Calculated properties

## Mn₆ZnGaSn₄ [P6/mmm, no. 191]
DFT-PBEsol results
cell volume per atom: 17.3 Å³ per atom

## Cd6ZnS7 [R3m]
rev-vdW-DF2 results
cell volume per atom: 25.1 Å³ per atom